Calculated properties

| Formula | Space group | System | Theory | Remark | Result |
|---|---|---|---|---|---|
| KLi3O2 | P21/c | - | r2SCAN shifted to the HSE06 gap | - | long-wavelength index of refraction 1.65; high-frequency dielectric constant 2.71; refractive index at a wavelength of 589 nm 1.67; double refraction at long wavelengths 0.071; optical birefringence at 589 nm 0.080; Abbe value 36 |
| monoclinic Li2CoP2O7 | C2/c | - | r2SCAN+U shifted to the HSE06 gap | - | refractive index nb at 589 nm 1.58; refractive index at 14° from [001] at a wavelength of 589 nm 1.58; n (λ = 589 nm, E at 10° to a) 1.59 |
| orthorhombic Dy-Cd compound DyCd3 | Cmcm | - | DFT (r2SCAN) | - | hyperbolic bandwidth 0.00 eV; average imaginary part of the interband relative permittivity (800–2500 nm) 37 |
| cubic Y-Mg-Rh compound YMgRh2 | Fm-3m | - | DFT (r2SCAN) | metallic, and in good metals electrons carry most of the heat | Pugh ratio (K/G) 2.36; longitudinal elastic wave velocity (vl) 4.95 km s⁻¹; shear wave velocity 2.58 km s⁻¹; average elastic wave velocity vm 2.88 km s⁻¹; Debye temperature θD 331 K; amorphous limit of the lattice thermal conductivity 0.84 W/m·K |
| tetragonal Nb-Pd-Zn compound NbPd3Zn2 | P4/mmm | - | DFT (r2SCAN) | - | formation energy per atom -0.50 eV per atom |
| orthorhombic Fr4IBr3 | Cmmm | - | hybrid DFT (HSE06) | - | calculated direct gap Eg^dir 4.66 eV; calculated band gap including spin-orbit coupling 4.33 eV; calculated minimum direct band gap with spin-orbit coupling 4.33 eV |
| monoclinic Sr2HoSbO6 | P21/c | - | DFT (r2SCAN) | - | elastic stiffness constant C44 81.2 GPa; elastic stiffness constant C55 73.8 GPa; elastic stiffness constant C66 93.0 GPa; elastic stiffness constant C15 -0.9 GPa; elastic stiffness constant C25 4.9 GPa; elastic stiffness constant C35 -5.9 GPa |
| tetragonal Y-Cu-Au compound YCu2Au4 | I4/mmm | - | DFT (r2SCAN) | - | yttrium 4d density of states at the Fermi energy per eV per yttrium atom 1.05; copper 3d density of states at the Fermi energy per eV per copper atom 0.17; gold 5d density of states at the Fermi energy per eV per gold atom 0.070 |
| monoclinic RbTmGeTe3 | P21/m | - | r2SCAN+rVV10 | - | atomic volume 35.6 Å³ per atom |
| orthorhombic BaIrOsO6 (barium iridium osmium oxide) | Imma | - | hybrid DFT (HSE06) | - | maximum absolute site-projected moment within Os spheres 0.80 μ_B; maximum absolute site-projected moment within Ir spheres 0.46 μ_B |
| orthorhombic Sr-Pd-Au compound Sr2PdAu3 | Pmm2 | - | DFT (r2SCAN) | - | strontium 4d density of states at the Fermi energy per eV per strontium atom 0.35; palladium 4d density of states at the Fermi energy per eV per palladium atom 0.23; gold 5d density of states at the Fermi energy per eV per gold atom 0.067 |
| orthorhombic La-Ni-Sn compound La2NiSn3 | Pmm2 | - | DFT (r2SCAN) | - | ρλ along the worst axis 47.4 ×10⁻¹⁶ Ω m² |
| BaLaRh2Sb2 | P-3m1 | 121Sb Mössbauer spectrum | r2SCAN+rVV10 | - | chemical isomer shift of antimony with respect to InSb 1.59 mm/s; Sb quadrupole coupling constant -0.70 mm/s |
| tetragonal CaNiSb (calcium nickel antimonide) | I41md | - | DFT (r2SCAN) | - | magnitude of CQ(Ni) 5.83 MHz; Ni NQR frequency ν_NQR (highest line) 2.97 MHz; principal EFG component Vzz at the Sb site 6.50 ×10²¹ V/m²; quadrupole asymmetry parameter for antimony 0.03; magnitude of CQ(Sb) 85.4 MHz; Sb NQR frequency ν_NQR (highest line) 25.6 MHz |
| rhombohedral La-Mg-Pt compound La3MgPt8 | R3m | - | DFT (r2SCAN) | - | mean atoms-in-molecules (AIM) charge on La 1.56 e; mean atoms-in-molecules (AIM) charge on Mg 1.52 e; mean atoms-in-molecules (AIM) charge on Pt -0.78 e |
| La3Mg11 | Immm | - | DFT (r2SCAN) | - | net spin moment 0.11 μB per atom |
| Ba2Pd3Cu | R-3m | - | DFT (r2SCAN) | - | 450 nm reflectance 45 %; 550 nm reflectance 45 %; 633 nm reflectance 50 %; 650 nm reflectance 48 % |
| CsMgVBr6 | C2 | - | r2SCAN+U+rVV10 | - | principal EFG component Vzz at the Cs site -6.83 ×10²¹ V/m²; quadrupole asymmetry parameter for cesium 0.03; magnitude of CQ(Cs) 0.567 MHz; Cs NQR frequency ν_NQR (highest line) 0.121 MHz; principal EFG component Vzz at the Mg site 0.138 ×10²¹ V/m²; quadrupole asymmetry parameter for magnesium 0.57 |
| rhombohedral BiScO3 (bismuth scandium oxide) | R-3 | - | DFT (r2SCAN) | - | shear modulus 47.6 GPa; Young modulus 126 GPa; Poisson's ratio 0.32; crystallographic density Dx 7.28 g/cm³; bulk modulus (K) 110 GPa; A^U 0.62 |
| rhombohedral Sc-Mg-Zn compound ScMg3Zn8 | R3m | - | DFT (r2SCAN) | - | nearest-neighbour Zn–Zn distance 2.57 Å; shortest Mg–Zn bond length 3.01 Å; shortest Sc–Zn bond length 3.02 Å |
| Cr2PdAu8 | Immm | - | DFT (r2SCAN) | - | formation energy per atom -0.02 eV per atom |
| orthorhombic W-Mo compound W3Mo | Cmcm | - | DFT (r2SCAN) | - | mean atoms-in-molecules (AIM) charge on W -0.04 e; mean atoms-in-molecules (AIM) charge on Mo 0.13 e |
| orthorhombic LaMgInTe3 (lanthanum magnesium indium telluride) | Cmcm | - | r2SCAN+rVV10 | - | atomic volume 34.8 Å³ per atom |
| ZnSn2O2(PO4)2 | Fdd2 | 119Sn Mössbauer spectrum | DFT (r2SCAN) | - | Sn IS vs. CaSnO3 or SnO2 0.02 mm/s; Sn quadrupole splitting 1.64 mm/s; principal EFG component Vzz at the Sn site -19.4 ×10²¹ V/m²; quadrupole asymmetry parameter for tin 0.35 |
| orthorhombic Ta3N5 (tantalum nitride) | Cmcm | - | DFT (r2SCAN) | - | bulk modulus B 260 GPa |
| tetragonal Ca-Pd-Au-Ga compound Ca2PdAu3Ga4 | P-4m2 | - | DFT (r2SCAN) | - | hyperbolic bandwidth 0.00 eV; average imaginary part of the interband relative permittivity (800–2500 nm) 46 |
| triclinic CsSrTiI6 (cesium strontium titanium iodide) | P1 | - | hybrid DFT (HSE06) | - | calculated energy gap 2.36 eV |
| orthorhombic K2AgSbS4 | Pnn2 | - | r2SCAN+rVV10 | - | principal EFG component Vzz at the Sb site 1.97 ×10²¹ V/m²; quadrupole asymmetry parameter for antimony 0.65; magnitude of CQ(Sb) 25.9 MHz; Sb NQR frequency ν_NQR (highest line) 7.25 MHz |
| rhombohedral Ca-Mg-Cu-Au compound CaMg2CuAu4 | R-3m | - | DFT (r2SCAN) | - | mean atoms-in-molecules (AIM) charge on Ca 1.44 e; mean atoms-in-molecules (AIM) charge on Mg 1.60 e; mean atoms-in-molecules (AIM) charge on Cu 0.25 e; mean atoms-in-molecules (AIM) charge on Au -1.22 e |
| monoclinic Mg-In compound MgIn5 | C2/m | - | DFT (r2SCAN) | - | principal EFG component Vzz at the Mg site 0.39 ×10²¹ V/m²; quadrupole asymmetry parameter for magnesium 0.20; magnitude of CQ(Mg) 1.90 MHz; Mg NQR frequency ν_NQR (highest line) 0.565 MHz |
| Mn2Pd3Pt3 | Pmmm | - | DFT (r2SCAN) | - | shear modulus 68.4 GPa; Young modulus 183 GPa; Poisson's ratio 0.34; crystallographic density Dx 14.1 g/cm³; bulk modulus (K) 190 GPa; A^U 0.69 |
| hexagonal La-Rh-Pt compound LaRhPt | P-6m2 | - | DFT (r2SCAN) | - | occupation n_5d per Pt atom 8.9; mean energy of the filled platinum 5d states measured from the Fermi level -3.15 eV |